Calculations on Ti<sub>3</sub>WSi<sub>3</sub>Ge (No. 6) with PET-OMat-S (machine-learned potential) yield a minimum optical phonon frequency ω<sub>min</sub> at the Γ point (imaginary modes negative) of 109.5 1/cm.
Calculations on TiSc<sub>4</sub>O<sub>8</sub> (No. 12) (-1.5% isotropic strain within the (010) plane) with r²SCAN yield a minimum optical phonon frequency ω<sub>min</sub> at the Γ point (imaginary modes negative) of -213.3 1/cm, a mean high-frequency relative permittivity of 4.495 and a direction-averaged n(0) of 2.120.
Calculations on BaMgO2 (P4/nmm) with GGA-PBEsol yield a minimum optical phonon frequency ω<sub>min</sub> at the Γ point (imaginary modes negative) of 80.35 1/cm, a mean high-frequency relative permittivity of 4.050, a direction-averaged n(0) of 2.013 and a n<sub>e</sub> − n<sub>o</sub> of 0.068.
Calculations on V<sub>2</sub>Se (No. 129) with HSE06+D3(BJ) yield a minimum optical phonon frequency ω<sub>min</sub> at the Γ point (imaginary modes negative) of -70.96 1/cm.